Calculated properties

HSE06 run on B1 magnesium monoxide, Li–Li complex (LiMg–LiMg), global-minimum configuration found for each charge state (remark: the supercell may bias an open shell's anisotropy; not checked against measurements) finished: lower bound over defect orientations of the formation energy change per unit tensile biaxial strain in the (001) plane, charge -1, Fermi level at VBM = -12 meV/%, maximum dE_f/dε over defect orientations for biaxial tensile strain in the (001) plane, q = -1, E_F at the VBM = -11 meV/%, lowest slope of formation energy vs. tensile strain among defect orientations, uniaxial stress along [110], charge -1, Fermi level at the valence band maximum = -37 meV/%, formation energy change per unit tensile strain under [110] uniaxial stress, highest value over orientations, q = -1, E_F at the valence band maximum = 25 meV/%
HSE06 run on cubic Y2O3 (space group Ia-3), interstitial Si, in the lowest form on its migration path (remark: a rival form or path lies close; not checked against measurements) finished: P_min (q = 0), lowest principal value of the elastic dipole tensor P_ij (P > 0 for expansion) = 6.9 eV, second-largest principal component of the elastic dipole tensor for charge state 0 (positive if the defect expands the lattice) = 15.7 eV, highest principal component of the elastic dipole tensor, P_max (charge state 0, positive for expansion of the host) = 22.7 eV
r2SCAN+rVV10 run on antipolar orthorhombic (Pbca) Hf0.5Zr0.5O2 with Y on 12.5% of the cation sites and compensating vacancies on 3.12% of the O sites, clamped to the polar phase's (001) plane at -2% biaxial strain, in its own lowest orientation, one quasi-random Hf14Zr14Y4O62 cell finished: V/N_cation = 33.88 Å³, σ_in-plane, mean (+ tensile, − compressive) = -2.0 GPa
r2SCAN run on amorphous In-Ga-Zn oxide (In:Ga:Zn = 1:2:1), H atom (neighbours In at 1.75 Å (which has 4 O), In at 2.29 Å (5 O); nearest O at 2.56 and 2.57 Å) at an O vacancy holding one H (charge -1; as H on metal; the missing O was bonded to 2 In and 1 Ga; nearest metals Zn at 1.6 Å, Ga at 1.7 Å, In at 2.3 Å, In at 2.5 Å and In at 3.7 Å) (remark: such values missed their lab check, which had only other elements; a learned potential made the glass; metals trap two of the electrons, and in HSE06 such forms are almost never as stable as charge +1) finished: C_Q(²H) = 0.053 MHz, electric-field-gradient (EFG) asymmetry η = 0.29
r2SCAN run on amorphous In-Zn oxide (In:Zn = 5:1), O atom (bonded to 3 In; 2.98 Å from the defect) at an O vacancy with one H 3.7 Å away (charge -1; as H on metal; the missing O was bonded to 3 In; the metals nearest to the vacant site are In at 1.9 Å, In at 2.0 Å, In at 2.4 Å, In at 2.7 Å and Zn at 4.0 Å) (remark: not checked against measurements; a learned potential made the glass; the structure isn't a minimum in HSE06; it may ionize in a larger cell; metals trap two of the electrons, and in HSE06 such forms are almost never as stable as charge +1; without the cell's charged background, about 0.2 eV higher per unit of positive charge; with the core hole its sign may differ) finished: initial-state ΔBE(O 1s) vs. the O mean in the defect-free film = -0.34 eV, O 1s binding energy shift in the initial-state approximation, relative to the same atom without the defect = 0.10 eV
DD-PBE0 on HSE06 geometries run on wurtzite GaN (space group P63mc), Li on Ga's site next to Zn on Ga's site, charge -1, spin 1, about Cs symmetry finished: total gallium spin population = -0.03 electrons, total lithium spin population = 0.06 electrons, total nitrogen spin population = 1.94 electrons, total zinc spin population = 0.02 electrons
r2SCAN ΔSCF on r2SCAN+rVV10 geometries run on pristine copper (111) substrate, N atom (bonded to 2 C and Ti; N-C 1.45 Å, N-Ti 1.94 Å) of intact adsorbed Ti(NMe2)4, adsorbed at a surface density of 0.67 × 10¹⁴ per cm² (remark: not checked against measurements) finished: initial-state part of the N 1s shift (relative to N bonded to 2 C and Ti in gaseous Ti(NMe2)4, after adding the adsorbate-free surface's work function) = 1.89 eV
HSE06 on r2SCAN geometries run on amorphous 1:4:1 indium-gallium-zinc oxide, O atom (bonded to 1 In and 3 Ga; 3.53 Å from the defect) at an O vacancy (charge +2; the missing O was bonded to 1 In, 1 Ga and 1 Zn; nearest metals Ga at 2.4 Å, Zn at 2.6 Å, In at 2.6 Å, Ga at 2.8 Å and Ga at 2.9 Å) (remark: such values missed their lab check; a learned potential made the glass) finished: C_Q (e²qQ/h) of ¹⁷O = -1.56 MHz
HSE06 run on rutile titanium(IV) oxide (space group P4₂/mnm, #136), Ga–vacancy complex (GaTi–VO), charge +2, spin 1/2, about C1 symmetry, nucleus: O with 3 Ti at 1.90 to 2.01 Å, 2.77 Å from the atom with the most spin, mean of 2 alike finished: local p-channel spin population (PAW-sphere projection) = 0.019 electrons
ωB97X-D3(BJ) run on the transition state of the gas-phase protolysis Al(CH3)2(NH2) + NH3 → Al(CH3)(NH2)2 + CH4, singlet path finished: magnitude of the imaginary vibrational frequency = 1494 cm-1, Al–H bond length (additional bond between the reactants) = 1.81 Å, order of the additional aluminum-hydrogen bond between the two reacting species from Mayer analysis = 0.17, Hirshfeld charge of the first reactant fragment = -0.04 e
LDA run on HfO₂, tetragonal, S.G. P42/nmc, cation sites 3.12% La and 3.12% P, stress-free, Hf₃₀LaPO₆₄ SQS supercell, one configuration (remark: not checked against measurements; the tetragonal cell is distorted, and is tetragonal only on average) finished: shortest lattice parameter of the pseudocubic cell = 5.024 Å, pseudocubic lattice parameter b_pc, with a_pc ≤ b_pc ≤ c_pc = 5.034 Å, largest pseudocubic lattice parameter = 5.122 Å
r2SCAN+rVV10 on rescaled r2SCAN geometries run on Ni₂Al₃ (space group P3̄m1, #164), P interstitial defect (Pᵢ), preferred site, P from PH₃ with H₂ evolution (remark: not checked against measurements) finished: solution energy without ZPE correction = 0.64 eV, solution energy with zero-point vibrational energy (ZPVE) evaluated at the r2SCAN level = 0.45 eV
r2SCAN run on interstitial O near the interface of SiO2 on 4H-SiC(11-20), 7.4 Å into the 4H-SiC from interface 2, bonded to 1 C + 2 Si at charge +2, bonded to 4 Si at charge -2 (remark: one site in one model; shallow levels aren't counted; its depth differs with its charge) finished: stable charge state in the p-type limit (E_F at the top of the 4H-SiC valence band) = 0.00 e, q(E_F = E_C), 4H-SiC = -2 e
r2SCAN run on Ga on Si's site near the interface of SiO2 on the polar faces of Al0.25Ga0.75N, 3.7 Å into the amorphous SiO2 from interface 1, the metal face, (0001), of Al0.25Ga0.75N against SiO2, at a site bonded to 4 O (remark: one site in one model; shallow levels aren't counted) finished: thermodynamically stable charge state for all Fermi levels in the Al₀.₂₅Ga₀.₇₅N gap = -1 e
r2SCAN+rVV10//rev-vdW-DF2 run on surface decomposition of SiBrCl* to SiCl* + Br* on the Si termination of Mo₅Si₃(110) (remark: not checked against measurements) finished: ΔE of reaction with adsorbates at infinite separation = -0.50 eV
RPBE on rescaled rev-vdW-DF2 geometries run on N at a subsurface interstitial site of Sc-terminated ScSi(010), axes c < a < b, the most weakly bound atom of an adsorbed layer of 5.2 N atoms/nm² (3 per cell), with the others left on the surface, most stable site up to 2.15 Å deep (remark: the same calculation in rev-vdW-DF2 missed its lab check on pure metals) finished: ΔE vs. N(ads) = 0.55 eV
DD-r2SCAN run on HfZrO4 (space group Pc), vacancy of Hf, net spin 1 μB at charge -1 and 0 μB at charge -2 (remark: the host also self-traps holes; such barriers missed their lab check, and real ones can be far lower) finished: Marcus barrier for hole capture in charge state -2 = 0.07 eV
PBEsol run on hydroxylated monoclinic HfO2(-111), with 2.3 terminal OH and 2.3 bridging OH per nm², band of the bend of OH bonded to two Hf (the higher in wavenumber of 2 such; one mode per cell) at the reacting site before the step O-HfCl3* + H2O → O-HfCl2(OH)* + HCl (earlier: HfCl4 binds at O-H and loses Cl as HCl), 1.3 nm² cell (remark: such values missed their lab check in r2SCAN+rVV10) finished: harmonic vibrational frequency = 733 cm-1
r2SCAN ΔSCF on r2SCAN+rVV10 geometries run on H-terminated Ge(100)-(2×1) (one H per dimer atom), C atom (in C6H18N3Zr; bonded to 3 H and N; one of 6 alike) of the adsorbed product of the step Ge-H* + Zr(NMe2)4 → Ge-Zr(NMe2)3* + HNMe2, adsorbed at a surface density of 0.78 × 10¹⁴ per cm² (remark: not checked against measurements; the product may have lower forms) finished: C 1s core-level binding-energy shift relative to C bonded to 3 H and N in gaseous Zr(NMe2)4, averaged over 8 such atoms = 0.05 eV, initial-state part of the C 1s shift (relative to C bonded to 3 H and N in gaseous Zr(NMe2)4, a mean over 8 such atoms) = 1.08 eV, final-state (screening) component of the C 1s core-level shift relative to C bonded to 3 H and one N neighbour in gaseous tetrakis(dimethylamido)zirconium, averaged over 8 such atoms = -1.03 eV
DD-PBE0 on HSE06 geometries run on α-quartz SiO2 (space group P3221), Zr on Si's site next to interstitial F, charge 0, spin 1/2, about C1 symmetry, nucleus: Zr with 4 O at 1.91 to 2.16 Å and 1 F at 2.07 Å, part of the defect, 2.16 Å from the atom with the most spin finished: site spin magnetisation (Voronoi-cell integration) = -0.010 electrons
r2SCAN run on an extra Ti atom in amorphous Al3O3N, charge +1, mean over cells' lowest sites (remark: a learned potential made the glass; charge or spin leaves the guest in some cells) finished: net Bader charge of Ti = 1.19 e, N↑ − N↓ = 2 Bohr magnetons
r2SCAN ΔSCF run on wurtzite AlN (space group P63mc), Hf on Al's site next to interstitial N, charge 0, atom: Hf with 6 N at 2.03 to 2.86 Å, part of the defect (remark: such values missed their lab check, which had only other elements; the frozen core may make Hf's shifts 10 to 20% too large) finished: Hf 4f core-level binding energy shift relative to substitutional Hf on the Al site in charge state +1 = -1.17 eV, initial-state Hf 4f binding-energy shift with respect to the Hf_Al defect with charge +1 = -1.14 eV, Hf 4f XPS shift due to final-state effects (referenced to hafnium substituting for aluminum in the +1 charge state) = -0.03 eV
LAK ΔSCF on r2SCAN geometries run on amorphous In-Ga mixed oxide with a molar In-to-Ga ratio of 1:1, In atom (with a share of the trapped electrons; neighbours O at 2.07, 2.17, 2.32 and 2.45 Å; nearest metal Ga at 2.96 Å; 1.64 Å from the defect) at an O vacancy (charge 0; the missing O was bonded to 3 In and 1 Ga; nearest metals In at 1.6 Å, In at 2.0 Å, Ga at 2.4 Å, In at 2.4 Å and In at 3.7 Å) (remark: not checked against measurements; a learned potential made the glass) finished: XPS chemical shift ΔE_b of the In 3d level relative to its mean in the defect-free film = -0.25 eV
r2SCAN run on Zn₂SnO₄ (P₄₁₂₂) with Hf/(Hf+Sn) = 6.25% (7.7×10²⁰ cm⁻³), regularly spaced neutral dopants, constrained to the pristine r2SCAN cell, no SO coupling (remark: not checked against measurements) finished: conduction electron group velocity as a fraction of the undoped band's at the filling level for one electron per dopant atom, corrected for folding by the dopant superlattice = 0.99, spectral weight of the unfolded conduction band at the hypothetical E_F for n = N_dopant = 98 %, site-projected CB weight on Hf (at the filling level for 1 electron/dopant) = 0.3 %, projected weight of the undoped conduction band on the atom to be replaced, at the level one electron per dopant would reach = 1.3 %
r2SCAN run on tantalum(IV) carbide (space group Fm3̄m, #225), self-supporting film (orientation (100), thickness 1.34 nm), thickness of 6 atomic planes (remark: this method missed its lab check on elements' work functions) finished: workfunction ϕ = 3.57 eV
DD-r2SCAN run on hexagonal La2O3 (space group P-3m1), Si on La's site, net spin 1 μB at charge 0 and 0 μB at charge -1, in a metastable form at charge 0 (remark: one charge is never the lowest (negative U); such values missed their lab check) finished: vertical emission energy for radiative capture of an electron by the defect in charge state 0 = 0.46 eV, vertical optical transition energy for electron ionization at q = -1 = 3.23 eV
optB86b-vdW on r2SCAN geometries run on Nb (space group Im-3m), Hf on Nb's site (remark: not checked against measurements) finished: heat of solution of Hf from bulk hafnium = 0.23 eV
r2SCAN-D4//ωB97X-D3(BJ) run on gas-phase dissociative ionization e⁻ + SbMe2(OSiMe3) → SbMe2 + OSiMe3⁺ (rearranged) + 2 e⁻ (remark: not checked against measurements) finished: thermodynamic threshold (T = 0 K) = 9.66 eV
r2SCAN+rVV10 run on one Si atom on free-standing monolayer 1H-WS2 with one S vacancy in the upper face, at the transition state for passing through (remark: bonds of the sheet break open) finished: harmonic wavenumber ν̃ of the highest-frequency guest mode (rigid membrane) = 668 cm-1, guest harmonic frequency ω (mode 2 in descending order, sheet held rigid) = 357 cm-1, 3rd highest harmonic wavenumber of the guest with the sheet frozen = 180 cm-1
r2SCAN run on amorphous 5:1:6 indium-gallium-zinc oxide, In atom (bonded to 6 O; 3.82 Å from the defect) at an O vacancy holding two H (charge +2; as one H on metal and a hydroxyl; the missing O was bonded to 1 In and 2 Zn; nearest metals Zn at 1.9 Å, Zn at 2.0 Å, In at 2.2 Å, Zn at 2.7 Å and Zn at 3.1 Å) (remark: such values missed their lab check, which had only other elements; a learned potential made the glass) finished: nuclear quadrupole interaction constant C_Q(¹¹⁵In) = 107 MHz, electric-field-gradient (EFG) asymmetry η = 0.46
r2SCAN on r2SCAN+rVV10 geometries run on pristine bixbyite-type In₂O₃(111), surface In atom (bonded to 5 O, and to O of the adsorbate; 1.0 Å below the adsorbate-free surface's top heavy atom; one of 3 alike) beside reacted H2O2 (split into HO2 (on In) and H (on O)), adsorbed at a surface density of 0.56 × 10¹⁴ per cm² (remark: other products may be lower) finished: ground-state Bader charge of In = 1.94 e, Bader charge of In with the core hole (hole charge included) = 2.35 e, max–min spread in initial-state In 3d5/2 chemical shifts among like atoms = 0.23 eV
r2SCAN+rVV10//rev-vdW-DF2 run on reaction Ir(EtCp)(cod)* → Ir(cyclo[CCH2CH2CHCHCH2CH2CH])(EtCp)* + H* on Ir(111) precovered with 3.7 CO per nm², 1.61 nm² cell, cod: 1,5-cyclooctadiene (remark: the same calculation in rev-vdW-DF2 missed its lab check on clean surfaces' barriers) finished: E_a from the adsorbed reactant = 0.49 eV